Computed values

Within r²SCAN, ReO2 (space group Pbcn) is found to have an electron effective mass of 1.30 electron masses.